Formula	Symmetry	System	experiment	Functional	Energy of formation [eV per atom]
YB2C	No. 51	-	-	r2SCAN	-0.54
ThCl3	No. 176	spin polarisation off	-	r2SCAN	-2.29
YSiTe3	R-3	-	-	optB86b-vdW	-0.76
La2GaAlO6	No. 148	-	-	r2SCAN	-3.29
MgRhCuSn	No. 216	-	-	r2SCAN+rVV10	-0.33
LiAl3	No. 194	-	-	PBEsol	-0.06
Li2Ti2CO2	No. 164	-	-	r2SCAN	-1.81
LiBiTi2O6	No. 146	-	-	r2SCAN	-2.64
CdTlAs	P3m1	-	-	r2SCAN	-0.07
CaTi2N3	No. 71	-	-	r2SCAN	-1.71
RbNbOI4	No. 5	-	-	rev-vdW-DF2	-1.22
BiCO2I3	No. 123	-	-	r2SCAN+D4	-0.74
LiThGeH	No. 187	-	-	r2SCAN	-0.76
monoclinic Li2SnO3	C2/c	-	-	r2SCAN	-2.06
BaSn3	No. 194	-	formation enthalpy -46.5 kcal/mol (298 K)	PBE	-0.47
CsRbO2	P63/mmc	-	-	r2SCAN	-1.06